Simulation summary

Li2OsO5 [I4mm], (110) surface by HSE06, with the vacuum from r2SCAN+rVV10 → ionization energy (HSE06) 7.92 eV, electron affinity χ of the lowest-energy surface calculated with HSE06 5.55 eV
(0001) hafnium tungstate surface [P3̄m1, no. 164], against: GaAs by HSE06, with the vacuum from r2SCAN+rVV10 → ionization energy (HSE06) 10.22 eV, EA (HSE06) 5.02 eV
(001) thorium oxyselenide surface [P4/nmm, no. 129] by HSE06, with the vacuum from r2SCAN+rVV10 → ionization energy (HSE06) 6.45 eV, electron affinity χ of the lowest-energy surface calculated with HSE06 4.87 eV
(0001) cadmium bromide surface [R3̄m, no. 166] by HSE06, with the vacuum from r2SCAN+rVV10 → ionization energy (HSE06) 7.94 eV, electron affinity χ of the lowest-energy surface calculated with HSE06 3.85 eV
(110) In₂K₄O₃ surface [C2/m, no. 12] by HSE06, with the vacuum from r2SCAN+rVV10 → ionization energy (HSE06) 2.02 eV, EA (HSE06) 0.82 eV
(0001) thallium(I) oxide surface [R3̄m, no. 166] by HSE06, with the vacuum from r2SCAN+rVV10 → ionization energy (HSE06) 4.88 eV, electron affinity χ of the lowest-energy surface calculated with HSE06 3.98 eV
(101) thorium tungstate surface [I4/m, no. 87], against: GaAs by HSE06, with the vacuum from r2SCAN+rVV10 → ionization energy (HSE06) 9.94 eV, EA (HSE06) 4.51 eV
(010) Al₃Be₂As₃I₄ surface [C222₁, no. 20] by HSE06, with the vacuum from r2SCAN+rVV10 → ionization energy (HSE06) 5.60 eV, EA (HSE06) 2.97 eV
(100) SnPdF₈ surface [C2, no. 5] by HSE06, with the vacuum from r2SCAN+rVV10 → ionization energy (HSE06) 11.63 eV, EA (HSE06) 8.78 eV
(110) CsCl-type thallium(I) iodide surface by HSE06, with the vacuum from r2SCAN+rVV10 → ionization energy (HSE06) 5.87 eV, electron affinity χ of the lowest-energy surface calculated with HSE06 3.66 eV; vs measured: TlI (Cmcm): ionisation energy 5.6 eV (photoelectric emission), electron affinity 3 eV (p-type)
(100) NaRbO surface [P4/nmm, no. 129] by HSE06, with the vacuum from r2SCAN+rVV10 → ionization energy (HSE06) 3.26 eV, EA (HSE06) -0.56 eV
(110) Sn₂K₂S₅ surface [C2/c, no. 15] by HSE06, with the vacuum from r2SCAN+rVV10 → ionization energy (HSE06) 5.54 eV, electron affinity χ of the lowest-energy surface calculated with HSE06 3.00 eV
(0001) Bi₂SrO₆ surface [P3̄1m, no. 162] by HSE06, with the vacuum from r2SCAN+rVV10 → ionization energy (HSE06) 6.58 eV, electron affinity χ of the lowest-energy surface calculated with HSE06 3.77 eV
CsLiO [P4/nmm], (001) surface by HSE06, with the vacuum from r2SCAN+rVV10 → ionization energy (HSE06) 2.00 eV, electron affinity χ of the lowest-energy surface calculated with HSE06 -1.99 eV
(0001) lithium hexafluoroplumbate surface [P3̄1m, no. 162] by HSE06, with the vacuum from r2SCAN+rVV10 → ionization energy (HSE06) 11.23 eV, EA (HSE06) 5.95 eV
K2CdI2F2 [I4/mmm], (001) surface by HSE06, with the vacuum from r2SCAN+rVV10 → ionization energy (HSE06) 6.95 eV, EA (HSE06) 3.20 eV